First-principles data

We ran r²SCAN on r²SCAN+rVV10 geometries on one Ne atom in non-crystalline SnO₂ (at one cell's bottleneck, in a ring of 4 Sn and 4 O atoms, centred 1.66 Å from the nearest atom of the undisturbed glass, closest contact Ne to O 2.08 Å) (remark: not checked against measurements; a learned potential made the glass; bonds of the glass change) and found that its barrier to permeation (highest point of the easiest path through the glass, relative to the free gas) is 2.86 eV and its barrier to diffusion (highest point of the easiest path through the glass, relative to the lowest site) is 2.18 eV.